Calculated properties

- the reaction AlH2(CH3O)* → AlH(CH3O)* + H* on Al-terminated Al3Ta(110): RPBE//rev-vdW-DF2 (remark: the top lies below the separated reactants or products) E_a from the adsorbed reactant 0.47 eV, apparent activation energy relative to the gas-phase reactant -1.37 eV
- HCHO(ads) on Ru(0001): optB88-vdW//rev-vdW-DF2 (remark: the same calculation in rev-vdW-DF2 missed its lab check) adsorption energy E_ads (negative = bound) -1.36 eV, formation energy taking CH4(g), H2O(g) and H2(g) as reference states 0.90 eV
- NiCp2 adsorbed on Si(100)-(2×1), with one H on each dimer atom, coverage 0.85 per nm², reacted: 2 of its C on 1 Si, inserted into a surface bond, and in the adsorbate 2 Ni-C bonds opened, and in the surface 1 Si-Si bond opened: HSE06-D3//r2SCAN+rVV10 (remark: not checked against measurements; other products may be lower) energy of reactive adsorption from the gas phase, negative for exothermic adsorption -0.53 eV
- gaseous Fe(NO)⁺, triplet, cation of: nitrosyliron: ωB97X-D3(BJ) ω_1 (harmonic, 4 modes in ascending order) 258 cm-1, ω_2 (harmonic, 4 modes in ascending order) 259 cm-1, ω_3 (harmonic, 4 modes in ascending order) 505 cm-1, ω_4 (harmonic, 4 modes in ascending order) 1923 cm-1